Calculated properties

HSE06 on r²SCAN+rVV10 geometries predicts that P42/nmc tetragonal Hf₀.₅Zr₀.₅O₂, Ga on 6.25% of cation sites, compensating O vacancies on 1.56% of O sites (film constrained in plane to the (111) net of the polar phase, biaxially strained by -3%, own lowest-energy orientation, alloy modeled by one Hf₁₅Zr₁₅Ga₂O₆₃ SQS) (remark: not checked against measurements; the tetragonal cell is distorted, and is tetragonal only on average) has a calculated band gap (counting any defect levels) of 5.67 eV.

r²SCAN gives an O atom (bonded to 1 In, 2 Ga and 1 Zn; 3.95 Å from the defect) at an O vacancy (charge 0; the missing O was bonded to 2 Ga and 2 Zn; nearest metals Ga at 1.5 Å, Zn at 1.8 Å, Zn at 1.9 Å, Ga at 2.4 Å and Zn at 3.5 Å) in a-InGaZnO₄ (cooling rate 3 K/ps) (remark: such values missed their lab check; a learned potential made the glass) a quadrupole coupling C_Q of ¹⁷O of -3.30 MHz and a field-gradient asymmetry η of 0.43.

r²SCAN ΔSCF on r²SCAN+rVV10 geometries predicts that a C atom (in C9H24HfN3; bonded to 3 H and C; C-C 1.52 Å) of the adsorbed product of the step Hf(NEtMe)4 → Hf(NEtMe)3* + NEtMe* on bare Ge(100) p(2×2) surface with tilted dimers (adsorbed at a surface density of 0.78 × 10¹⁴ per cm²) (remark: not checked against measurements; the product may have lower forms) has a core-level C 1s binding-energy shift (relative to C bonded to 3 H and C in gaseous Hf(NEtMe)4) of 0.37 eV, an initial-state part of the C 1s shift (relative to C bonded to 3 H and C in gaseous Hf(NEtMe)4) of 1.85 eV and a final-state (screening) part of the C 1s shift (relative to C bonded to 3 H and C in gaseous Hf(NEtMe)4) of -1.48 eV.

r²SCAN+rVV10 gives a free-standing (111) film of 5 cation layers cut from polar orthorhombic (Pca21) Hf0.5Zr0.5O2 (polar axis c, Hf and Zr in alternate planes, with 3 H2O taken up on each face and 1 × (H⁺ taken off on the positive face and H⁺ added on the negative face) per 45 Å² cell) (remark: not checked against measurements) a mean bond length of OH bound to 2 cations (at the polarization's positive face) of 2.16 Å, a mean Bader charge of OH bound to 2 cations (at the polarization's positive face) of -0.70 e, a mean bond length of H2O bound to 1 cation (at the polarization's positive face) of 2.29 Å and a mean Bader charge of H2O bound to 1 cation (at the polarization's positive face) of -0.01 e.

CCSD(T)//ωB97X-D3(BJ) gives the SnH⁻ + H dissociation channel of electron attachment to an isolated SnH₂ molecule (remark: not checked against measurements) a thermochemical threshold energy at 0 K of 1.41 eV.

ωB97M-V/SMD//B3LYP-D4 with no outer waters predicts that aqueous H2PO4⁻ (singlet, protonated at phosphoryl O ×2; ligand, in any protonation state: phosphate) has a HOMO energy of -10.237 eV, a LUMO energy (may be a diffuse state) of 0.925 eV, a continuum solvation energy of -314.3 kJ/mol and a dipole moment (about the center of mass) of 7.30 D.

harmonic transition-state theory on r²SCAN+rVV10//rev-vdW-DF2 gives the reaction CoCp(CO)2* + H* → Co(CO)2* + CpH* on Al/Co-terminated CoAl(110) (remark: the same calculation in rev-vdW-DF2 missed its lab check on barriers; the program warned about an electronic state; the energy of spin polarization is rev-vdW-DF2's; only an estimate, as no saddle converged; the slab's lower magnetic state isn't used) a log10 of the forward rate constant in s⁻¹ (200 °C, per site at unit coverages) of -1.7, a log10 of the forward rate constant in s⁻¹ (300 °C, per site at unit coverages) of 1.2 and a log10 of the forward rate constant in s⁻¹ (400 °C, per site at unit coverages) of 3.3.

HSE06 gives an O atom (bonded to 1 Si at 1.62 Å and 2 Zr at 2.18 to 2.23 Å; 0.6 Å into the amorphous SiO2 from the interface) in a stack of amorphous SiO₂ with an amorphous ZrO₂ overlayer (remark: one small model of the interface) an intrinsic-atomic-orbital (IAO) charge of O (ground state) of -0.87 e.